First-principles data

We ran scalar-relativistic r2SCAN on a free pair of neutral potassium and xenon atoms (most stable electronic state found) and found that its HOMO eigenvalue at an interatomic distance of 2 Å is -2.40 eV, its HOMO eigenvalue at an interatomic distance of 2.2 Å is -2.35 eV, its HOMO eigenvalue at an interatomic distance of 2.4 Å is -2.32 eV, its HOMO eigenvalue at an interatomic distance of 2.6 Å is -2.31 eV, its HOMO eigenvalue at an interatomic distance of 2.8 Å is -2.31 eV and its HOMO eigenvalue at an interatomic distance of 3 Å is -2.33 eV.

We ran scalar-relativistic r2SCAN on an isolated pair of neutral Te and Tl atoms (lowest electronic state found) and found that its HOMO eigenvalue at an interatomic distance of 1.5 Å is -4.21 eV, its HOMO eigenvalue at an interatomic distance of 1.6 Å is -4.51 eV, its HOMO eigenvalue at an interatomic distance of 1.8 Å is -5.04 eV, its HOMO eigenvalue at an interatomic distance of 2 Å is -5.49 eV, its HOMO eigenvalue at an interatomic distance of 2.2 Å is -5.85 eV and its HOMO eigenvalue at an interatomic distance of 2.4 Å is -5.67 eV.

We ran scalar-relativistic r2SCAN on a free pair of neutral hydrogen and helium atoms (most stable electronic state found) and found that its HOMO eigenvalue at an interatomic distance of 1.2 Å is -6.13 eV, its HOMO eigenvalue at an interatomic distance of 1.3 Å is -6.55 eV, its HOMO eigenvalue at an interatomic distance of 1.4 Å is -6.89 eV, its HOMO eigenvalue at an interatomic distance of 1.5 Å is -7.16 eV, its HOMO eigenvalue at an interatomic distance of 1.6 Å is -7.37 eV and its HOMO eigenvalue at an interatomic distance of 1.8 Å is -7.66 eV.

When an isolated pair of neutral Sc and Ir atoms (lowest electronic state found) is calculated with scalar-relativistic r2SCAN, the HOMO eigenvalue at an interatomic distance of 0.7 Å is -3.19 eV, the HOMO eigenvalue at an interatomic distance of 0.8 Å is -3.77 eV, the HOMO eigenvalue at an interatomic distance of 0.9 Å is -3.80 eV, the HOMO eigenvalue at an interatomic distance of 1 Å is -3.67 eV, the HOMO eigenvalue at an interatomic distance of 1.1 Å is -3.53 eV and the HOMO eigenvalue at an interatomic distance of 1.2 Å is -3.46 eV.

We ran scalar-relativistic r2SCAN on a free pair of neutral magnesium and rhenium atoms (most stable electronic state found) and found that its HOMO eigenvalue at an interatomic distance of 0.25 Å is -5.36 eV, its HOMO eigenvalue at an interatomic distance of 0.3 Å is -5.26 eV, its HOMO eigenvalue at an interatomic distance of 0.35 Å is -5.50 eV, its HOMO eigenvalue at an interatomic distance of 0.4 Å is -5.70 eV, its HOMO eigenvalue at an interatomic distance of 0.45 Å is -5.01 eV and its HOMO eigenvalue at an interatomic distance of 0.5 Å is -5.25 eV.

We ran scalar-relativistic r2SCAN on a free pair of neutral titanium and strontium atoms (most stable electronic state found) and found that its HOMO eigenvalue at an interatomic distance of 0.6 Å is -4.11 eV, its HOMO eigenvalue at an interatomic distance of 0.7 Å is -4.19 eV, its HOMO eigenvalue at an interatomic distance of 0.8 Å is -4.40 eV, its HOMO eigenvalue at an interatomic distance of 0.9 Å is -4.68 eV, its HOMO eigenvalue at an interatomic distance of 1 Å is -4.40 eV and its HOMO eigenvalue at an interatomic distance of 1.1 Å is -4.20 eV.

When a free pair of neutral ruthenium and cesium atoms (most stable electronic state found) is calculated with scalar-relativistic r2SCAN, the HOMO eigenvalue at an interatomic distance of 0.35 Å is -4.87 eV, the HOMO eigenvalue at an interatomic distance of 0.4 Å is -3.87 eV, the HOMO eigenvalue at an interatomic distance of 0.45 Å is -4.06 eV, the HOMO eigenvalue at an interatomic distance of 0.5 Å is -4.78 eV, the HOMO eigenvalue at an interatomic distance of 0.6 Å is -4.68 eV and the HOMO eigenvalue at an interatomic distance of 0.7 Å is -3.30 eV.

When a free pair of neutral sodium and vanadium atoms (most stable electronic state found) is calculated with scalar-relativistic r2SCAN, the HOMO eigenvalue at an interatomic distance of 0.45 Å is -4.95 eV, the HOMO eigenvalue at an interatomic distance of 0.5 Å is -4.80 eV, the HOMO eigenvalue at an interatomic distance of 0.6 Å is -4.58 eV, the HOMO eigenvalue at an interatomic distance of 0.7 Å is -4.56 eV, the HOMO eigenvalue at an interatomic distance of 0.8 Å is -4.38 eV and the HOMO eigenvalue at an interatomic distance of 0.9 Å is -3.71 eV.

We ran scalar-relativistic r2SCAN on a free pair of neutral titanium and niobium atoms (most stable electronic state found) and found that its HOMO eigenvalue at an interatomic distance of 1.2 Å is -3.61 eV, its HOMO eigenvalue at an interatomic distance of 1.3 Å is -2.92 eV, its HOMO eigenvalue at an interatomic distance of 1.4 Å is -2.48 eV, its HOMO eigenvalue at an interatomic distance of 1.5 Å is -2.24 eV, its HOMO eigenvalue at an interatomic distance of 1.6 Å is -3.21 eV and its HOMO eigenvalue at an interatomic distance of 1.8 Å is -3.65 eV.

We ran scalar-relativistic r2SCAN on a free pair of neutral sodium and mercury atoms (most stable electronic state found) and found that its HOMO eigenvalue at an interatomic distance of 1.2 Å is -3.34 eV, its HOMO eigenvalue at an interatomic distance of 1.3 Å is -2.98 eV, its HOMO eigenvalue at an interatomic distance of 1.4 Å is -2.97 eV, its HOMO eigenvalue at an interatomic distance of 1.5 Å is -2.89 eV, its HOMO eigenvalue at an interatomic distance of 1.6 Å is -2.84 eV and its HOMO eigenvalue at an interatomic distance of 1.8 Å is -2.81 eV.

When an isolated pair of neutral S and V atoms (lowest electronic state found) is calculated with scalar-relativistic r2SCAN, the HOMO eigenvalue at an interatomic distance of 0.2 Å is -5.37 eV, the HOMO eigenvalue at an interatomic distance of 0.25 Å is -1.63 eV, the HOMO eigenvalue at an interatomic distance of 0.3 Å is -4.82 eV, the HOMO eigenvalue at an interatomic distance of 0.35 Å is -4.66 eV, the HOMO eigenvalue at an interatomic distance of 0.4 Å is -4.86 eV and the HOMO eigenvalue at an interatomic distance of 0.45 Å is -3.47 eV.

When a free pair of neutral sodium and chromium atoms (most stable electronic state found) is calculated with scalar-relativistic r2SCAN, the HOMO eigenvalue at an interatomic distance of 1.6 Å is -3.86 eV, the HOMO eigenvalue at an interatomic distance of 1.8 Å is -3.67 eV, the HOMO eigenvalue at an interatomic distance of 2 Å is -3.57 eV, the HOMO eigenvalue at an interatomic distance of 2.2 Å is -3.51 eV, the HOMO eigenvalue at an interatomic distance of 2.4 Å is -3.47 eV and the HOMO eigenvalue at an interatomic distance of 2.6 Å is -3.45 eV.

When a free pair of neutral fluorine and tin atoms (most stable electronic state found) is calculated with scalar-relativistic r2SCAN, the HOMO eigenvalue at an interatomic distance of 1.1 Å is -3.39 eV, the HOMO eigenvalue at an interatomic distance of 1.2 Å is -3.29 eV, the HOMO eigenvalue at an interatomic distance of 1.3 Å is -3.31 eV, the HOMO eigenvalue at an interatomic distance of 1.4 Å is -3.40 eV, the HOMO eigenvalue at an interatomic distance of 1.5 Å is -3.53 eV and the HOMO eigenvalue at an interatomic distance of 1.6 Å is -3.67 eV.

When a free pair of neutral iodine and lutetium atoms (most stable electronic state found) is calculated with scalar-relativistic r2SCAN, the HOMO eigenvalue at an interatomic distance of 0.9 Å is -3.79 eV, the HOMO eigenvalue at an interatomic distance of 1 Å is -4.03 eV, the HOMO eigenvalue at an interatomic distance of 1.1 Å is -3.48 eV, the HOMO eigenvalue at an interatomic distance of 1.2 Å is -4.29 eV, the HOMO eigenvalue at an interatomic distance of 1.3 Å is -3.94 eV and the HOMO eigenvalue at an interatomic distance of 1.4 Å is -3.37 eV.

We ran scalar-relativistic r2SCAN on a free pair of neutral helium and sulfur atoms (most stable electronic state found) and found that its HOMO eigenvalue at an interatomic distance of 1.2 Å is -6.89 eV, its HOMO eigenvalue at an interatomic distance of 1.3 Å is -6.80 eV, its HOMO eigenvalue at an interatomic distance of 1.4 Å is -6.75 eV, its HOMO eigenvalue at an interatomic distance of 1.5 Å is -6.72 eV, its HOMO eigenvalue at an interatomic distance of 1.6 Å is -6.72 eV and its HOMO eigenvalue at an interatomic distance of 1.8 Å is -6.23 eV.

When a free pair of neutral calcium and niobium atoms (most stable electronic state found) is calculated with scalar-relativistic r2SCAN, the HOMO eigenvalue at an interatomic distance of 1.2 Å is -3.42 eV, the HOMO eigenvalue at an interatomic distance of 1.3 Å is -2.79 eV, the HOMO eigenvalue at an interatomic distance of 1.4 Å is -2.86 eV, the HOMO eigenvalue at an interatomic distance of 1.5 Å is -2.69 eV, the HOMO eigenvalue at an interatomic distance of 1.6 Å is -2.62 eV and the HOMO eigenvalue at an interatomic distance of 1.8 Å is -3.22 eV.

We ran scalar-relativistic r2SCAN on a free pair of neutral lanthanum and bismuth atoms (most stable electronic state found) and found that its HOMO eigenvalue at an interatomic distance of 0.4 Å is -2.87 eV, its HOMO eigenvalue at an interatomic distance of 0.45 Å is -2.78 eV, its HOMO eigenvalue at an interatomic distance of 0.5 Å is -2.81 eV, its HOMO eigenvalue at an interatomic distance of 0.6 Å is -3.82 eV, its HOMO eigenvalue at an interatomic distance of 0.7 Å is -4.00 eV and its HOMO eigenvalue at an interatomic distance of 0.8 Å is -3.94 eV.

We ran scalar-relativistic r2SCAN on an isolated pair of neutral Zn and Pd atoms (lowest electronic state found) and found that its HOMO eigenvalue at an interatomic distance of 0.7 Å is -4.97 eV, its HOMO eigenvalue at an interatomic distance of 0.8 Å is -4.93 eV, its HOMO eigenvalue at an interatomic distance of 0.9 Å is -4.73 eV, its HOMO eigenvalue at an interatomic distance of 1 Å is -4.55 eV, its HOMO eigenvalue at an interatomic distance of 1.1 Å is -4.35 eV and its HOMO eigenvalue at an interatomic distance of 1.2 Å is -4.03 eV.

When a free pair of neutral sulfur and chlorine atoms (most stable electronic state found) is calculated with scalar-relativistic r2SCAN, the HOMO eigenvalue at an interatomic distance of 1 Å is -2.98 eV, the HOMO eigenvalue at an interatomic distance of 1.1 Å is -3.22 eV, the HOMO eigenvalue at an interatomic distance of 1.2 Å is -3.52 eV, the HOMO eigenvalue at an interatomic distance of 1.3 Å is -3.87 eV, the HOMO eigenvalue at an interatomic distance of 1.4 Å is -4.22 eV and the HOMO eigenvalue at an interatomic distance of 1.5 Å is -4.58 eV.

When a free pair of neutral rhodium and xenon atoms (most stable electronic state found) is calculated with scalar-relativistic r2SCAN, the HOMO eigenvalue at an interatomic distance of 1.4 Å is -5.29 eV, the HOMO eigenvalue at an interatomic distance of 1.5 Å is -5.12 eV, the HOMO eigenvalue at an interatomic distance of 1.6 Å is -5.02 eV, the HOMO eigenvalue at an interatomic distance of 1.8 Å is -5.24 eV, the HOMO eigenvalue at an interatomic distance of 2 Å is -4.85 eV and the HOMO eigenvalue at an interatomic distance of 2.2 Å is -4.29 eV.

When a free pair of neutral strontium and gold atoms (most stable electronic state found) is calculated with scalar-relativistic r2SCAN, the HOMO eigenvalue at an interatomic distance of 2.4 Å is -3.21 eV.

When an isolated pair of neutral Nb and Ir atoms (lowest electronic state found) is calculated with scalar-relativistic r2SCAN, the HOMO eigenvalue at an interatomic distance of 1.4 Å is -3.55 eV, the HOMO eigenvalue at an interatomic distance of 1.5 Å is -3.62 eV, the HOMO eigenvalue at an interatomic distance of 1.6 Å is -3.70 eV, the HOMO eigenvalue at an interatomic distance of 1.8 Å is -3.89 eV and the HOMO eigenvalue at an interatomic distance of 2 Å is -4.10 eV.

We ran scalar-relativistic r2SCAN on a free pair of neutral argon and zinc atoms (most stable electronic state found) and found that its HOMO eigenvalue at an interatomic distance of 1.1 Å is -4.00 eV, its HOMO eigenvalue at an interatomic distance of 1.2 Å is -3.97 eV, its HOMO eigenvalue at an interatomic distance of 1.3 Å is -3.96 eV, its HOMO eigenvalue at an interatomic distance of 1.4 Å is -3.99 eV, its HOMO eigenvalue at an interatomic distance of 1.5 Å is -4.05 eV and its HOMO eigenvalue at an interatomic distance of 1.6 Å is -4.14 eV.

We ran scalar-relativistic r2SCAN on a free pair of neutral argon and osmium atoms (most stable electronic state found) and found that its HOMO eigenvalue at an interatomic distance of 2.2 Å is -4.54 eV, its HOMO eigenvalue at an interatomic distance of 2.4 Å is -4.48 eV, its HOMO eigenvalue at an interatomic distance of 2.6 Å is -4.52 eV, its HOMO eigenvalue at an interatomic distance of 2.8 Å is -4.61 eV, its HOMO eigenvalue at an interatomic distance of 3 Å is -4.72 eV and its HOMO eigenvalue at an interatomic distance of 3.25 Å is -4.83 eV.

We ran scalar-relativistic r2SCAN on an isolated pair of neutral As and Ta atoms (lowest electronic state found) and found that its HOMO eigenvalue at an interatomic distance of 1.4 Å is -4.15 eV, its HOMO eigenvalue at an interatomic distance of 1.5 Å is -3.77 eV, its HOMO eigenvalue at an interatomic distance of 1.6 Å is -4.76 eV, its HOMO eigenvalue at an interatomic distance of 1.8 Å is -5.31 eV, its HOMO eigenvalue at an interatomic distance of 2 Å is -5.32 eV and its HOMO eigenvalue at an interatomic distance of 2.2 Å is -5.09 eV.

When a free pair of neutral lithium and antimony atoms (most stable electronic state found) is calculated with scalar-relativistic r2SCAN, the HOMO eigenvalue at an interatomic distance of 0.35 Å is -6.96 eV, the HOMO eigenvalue at an interatomic distance of 0.4 Å is -7.12 eV, the HOMO eigenvalue at an interatomic distance of 0.45 Å is -7.25 eV, the HOMO eigenvalue at an interatomic distance of 0.5 Å is -7.29 eV, the HOMO eigenvalue at an interatomic distance of 0.6 Å is -6.90 eV and the HOMO eigenvalue at an interatomic distance of 0.7 Å is -6.45 eV.

When an isolated pair of neutral Cr and Sn atoms (lowest electronic state found) is calculated with scalar-relativistic r2SCAN, the HOMO eigenvalue at an interatomic distance of 1.3 Å is -3.89 eV, the HOMO eigenvalue at an interatomic distance of 1.4 Å is -4.03 eV, the HOMO eigenvalue at an interatomic distance of 1.5 Å is -4.27 eV, the HOMO eigenvalue at an interatomic distance of 1.6 Å is -4.50 eV, the HOMO eigenvalue at an interatomic distance of 1.8 Å is -4.66 eV and the HOMO eigenvalue at an interatomic distance of 2 Å is -4.41 eV.

When a free pair of neutral cobalt and tantalum atoms (most stable electronic state found) is calculated with scalar-relativistic r2SCAN, the HOMO eigenvalue at an interatomic distance of 0.7 Å is -3.52 eV, the HOMO eigenvalue at an interatomic distance of 0.8 Å is -4.53 eV, the HOMO eigenvalue at an interatomic distance of 0.9 Å is -4.38 eV, the HOMO eigenvalue at an interatomic distance of 1 Å is -4.29 eV, the HOMO eigenvalue at an interatomic distance of 1.1 Å is -4.16 eV and the HOMO eigenvalue at an interatomic distance of 1.2 Å is -3.33 eV.

We ran scalar-relativistic r2SCAN on a free pair of neutral argon and nickel atoms (most stable electronic state found) and found that its HOMO eigenvalue at an interatomic distance of 1.8 Å is -3.36 eV, its HOMO eigenvalue at an interatomic distance of 2 Å is -4.23 eV, its HOMO eigenvalue at an interatomic distance of 2.2 Å is -4.31 eV, its HOMO eigenvalue at an interatomic distance of 2.4 Å is -4.31 eV, its HOMO eigenvalue at an interatomic distance of 2.6 Å is -4.42 eV and its HOMO eigenvalue at an interatomic distance of 2.8 Å is -4.56 eV.

When a free pair of neutral hydrogen and silicon atoms (most stable electronic state found) is calculated with scalar-relativistic r2SCAN, the HOMO eigenvalue at an interatomic distance of 1.2 Å is -4.78 eV.

When a free pair of neutral lithium and fluorine atoms (most stable electronic state found) is calculated with scalar-relativistic r2SCAN, the HOMO eigenvalue at an interatomic distance of 0.6 Å is -3.87 eV, the HOMO eigenvalue at an interatomic distance of 0.7 Å is -3.87 eV, the HOMO eigenvalue at an interatomic distance of 0.8 Å is -4.65 eV, the HOMO eigenvalue at an interatomic distance of 0.9 Å is -5.62 eV, the HOMO eigenvalue at an interatomic distance of 1 Å is -6.37 eV and the HOMO eigenvalue at an interatomic distance of 1.1 Å is -6.80 eV.

We ran scalar-relativistic r2SCAN on an isolated pair of neutral In and Cs atoms (lowest electronic state found) and found that its HOMO eigenvalue at an interatomic distance of 0.8 Å is -3.28 eV, its HOMO eigenvalue at an interatomic distance of 0.9 Å is -2.46 eV, its HOMO eigenvalue at an interatomic distance of 1 Å is -2.87 eV, its HOMO eigenvalue at an interatomic distance of 1.1 Å is -3.14 eV, its HOMO eigenvalue at an interatomic distance of 1.2 Å is -3.30 eV and its HOMO eigenvalue at an interatomic distance of 1.3 Å is -3.37 eV.